Calculated properties

Cu3ZnInSnO6 (#182) by HSE → E_f -1.20 eV/atom
NaAl5ON5H (C2/m) by r²SCAN → E_f -1.55 eV/atom
Co2Pt7 (P-31m) by r²SCAN → E_f -0.11 eV/atom
Al3SbTe3 (#7) by r2SCAN+rVV10 → E_f -0.44 eV/atom
NaBa2Sc2Os6Si6 (#139) by r²SCAN → E_f -0.56 eV/atom
IrPt6Ge (#225) by r²SCAN → E_f -0.07 eV/atom
KNaCu2O4 (Pmmn) by r2SCAN+U → E_f -1.12 eV/atom
AgBi2Te4 (#12) by r2SCAN+rVV10 → E_f -0.16 eV/atom